Computed values

Q: What does r2SCAN (VASP, on a learned potential's structure) give for Al hopping along O-Si⁴⁺-NH(for O) in amorphous SiO2, model A (around 79: Si-O-Si 137° and 138°) at -1.5% strain?
A: The reaction energy ΔE for the diffusion step is 0.378 eV and the migration barrier is 1.33 eV.

Q: What does PET-MAD (a learned potential) give for Ge migration along Si²⁺–O–Si⁴⁺ at a rough Si(001)/SiO2 interface under -6.0% strain (across 15, ∠Si–O–Si = 142°)?
A: The reaction energy ΔE for the diffusion step is 0.537 eV and the migration barrier is 1.07 eV.

Task: estimate the PET-MAD (a learned potential, unrelaxed) result for the Sn dopant occupying Si site 3 in plane 1 of an amorphous Ti0.50Si0.50 contact to Si (2 Ti and 3 Si nearest neighbors, sample 10).
Answer: segregation energy ΔE_seg vs. bulk -0.267 eV

Q: What does PET-MAD (a learned potential) give for O2 on a monolayer of Pd on Pt(111), with oxygen at 3/4 ML?
A: The ΔE‡(O2 dissociation) is 1.1 eV and the E_ads(O2, dissociative) is -0.23 eV.

Q: What does LDA (SIESTA, on a learned potential's structure, single-ζ) give for a Σ11(113) grain boundary in copper, modeled in a 3-fold cell with carbon both occupying interstice 1 and replacing the host atom at the large-volume site?
A: The area-specific resistance (ASR) is 0.6108 fΩ m².

Task: estimate the r2SCAN (our DFT code, unrelaxed) result for silicon contacted by amorphous Ti0.50Si0.50 (sample 19) with B in place of Si at site 1 of plane 3 (4 neighboring Si atoms).
Answer: segregation energy ΔE_seg vs. bulk -0.575 eV and ΦBn shift 0.456 eV

Q: What does BEEF-vdW (Quantum ESPRESSO) give for an oxygen adlayer on a Ni(111) slab strained by +5%?
A: The O chemisorption energy at 1/4 ML is -2.41 eV, the E_ads(O) from 1/4 to 1/2 ML is -1.65 eV, the adsorption energy of oxygen on increasing the coverage from 1/2 to 1 ML is -0.433 eV and the O–surface stretching frequency at 1/4 ML is 418 cm^-1.

Q: What does HSE06 with spin–orbit coupling give for silicon contacted by amorphous Ti0.50Si0.50 (sample 10) with Sb in place of Si at site 2 of plane 2 (4 neighboring Si atoms)?
A: The segregation energy ΔE_seg vs. bulk is -0.641 eV and the ΦBn shift is -0.327 eV.